1. Nb2W3Mo2 (space group R-3m), (10-10) surface: DFT (r2SCAN) surface energy per unit area 3.3 J m⁻²
2. ZrTi2N (space group P6_3/mmc, #194), (10-13) face: DFT (r2SCAN) surface energy per unit area 1.9 J m⁻²
3. Y8Ni8CuBi7 (space group F-43m, #216), (100) face, spin-unpolarized: DFT (r2SCAN) surface energy per unit area 1.1 J m⁻²
4. Ta2Ni3 (space group P4/nmm, #129), (112) face, spin-unpolarized: DFT (r2SCAN) surface energy per unit area 2.7 J m⁻²
5. MgZrBi (space group P4/nmm, #129), (001) face: DFT-PBEsol surface energy per unit area 0.5 J m⁻²
6. Zr3InN (space group Cmcm), (130) surface: DFT (r2SCAN) surface energy per unit area 1.7 J m⁻²
7. RuIr7 (space group Fm-3m, #225), (331) face: DFT (r2SCAN) surface energy per unit area 3.0 J m⁻²
8. Rb2NiO2 (space group I4/mmm, #139), (211) face: DFT (r2SCAN) surface energy per unit area 0.3 J m⁻²
9. In2TeSe4 (space group I4/m), (110) surface: DFT (r2SCAN) surface energy per unit area 0.2 J m⁻²
10. orthorhombic strontium tin oxide (space group Pnma, #62), (001) face: r2SCAN+rVV10 surface energy per unit area 1.6 J m⁻²
11. BaTl8 (space group I4/mmm, #139), (332) face: r2SCAN+rVV10 surface energy per unit area 0.6 J m⁻²
12. BaCu9Sn4 (space group I4/mcm), (114) surface: DFT (r2SCAN) surface energy per unit area 1.0 J m⁻²
13. Na4CuO3 (space group Cc), (010) surface: DFT (r2SCAN) surface energy per unit area 0.7 J m⁻²
14. Ti3NiZn2 (space group P-3m1, #164), (10-13) face: r2SCAN+rVV10 surface energy per unit area 2.2 J m⁻²
15. Cu2HgSiTe2S2 (space group C2, #5), (101) face: DFT (r2SCAN) surface energy per unit area 0.3 J m⁻²
16. SnSb4Se7 (space group P-3m1, #164), (0001) face: r2SCAN+rVV10 surface energy per unit area 0.2 J m⁻²
17. FeCo2B (space group Pnma), (201) surface: DFT (r2SCAN) surface energy per unit area 2.6 J m⁻²
18. Y2Ni4Ga3 (space group Cmce, #64), (021) face, spin-unpolarized: DFT (r2SCAN) surface energy per unit area 1.4 J m⁻²
19. HgCd2Te3 (space group Cc, #9), (33-1) face: r2SCAN+rVV10 surface energy per unit area 0.3 J m⁻²
20. calcium monoaluminate (space group P2_1/c, #14), (110) face: DFT (r2SCAN) surface energy per unit area 1.5 J m⁻²
21. Ba2BiInS5 (space group Cmc2_1, #36), (112) face: r2SCAN+rVV10 surface energy per unit area 0.7 J m⁻²
22. YInSe3 (space group R3m, #160), (0001) face: r2SCAN+rVV10 (remark: may be polar) surface energy per unit area 0.3 J m⁻²
23. SnTe5 (space group P-3m1, #164), (01-11) face: r2SCAN+rVV10 surface energy per unit area 0.3 J m⁻²
24. chalcopyrite MgSnAs2, (103) face: DFT (r2SCAN) surface energy per unit area 0.7 J m⁻²
25. ZrCu4Ag (space group F-43m, #216), (110) face: DFT-PBEsol surface energy per unit area 2.0 J m⁻²
26. Y15Ag16InSe32 (space group P1, #1), (010) face: DFT (r2SCAN) surface energy per unit area 0.5 J m⁻²
27. stannic sulfide (space group Fd-3m, #227), (311) face: DFT (r2SCAN) surface energy per unit area 0.4 J m⁻²
28. BaGe3O4 (space group P-62c), (30-31) surface: DFT (r2SCAN) (remark: may be polar) surface energy per unit area 0.6 J m⁻²
29. alpha-strontium metatantalate, (101) face: DFT (r2SCAN) surface energy per unit area 1.1 J m⁻²
30. strontium titanium trioxide (space group R-3, #148), (11-26) face: DFT (r2SCAN) surface energy per unit area 0.8 J m⁻²
31. beta-tungsten monoboride (space group Cmcm, #63), (111) face: DFT (r2SCAN) surface energy per unit area 2.3 J m⁻²
32. Ti2Al (space group I4/mcm, #140), (101) face: DFT (r2SCAN) surface energy per unit area 1.8 J m⁻²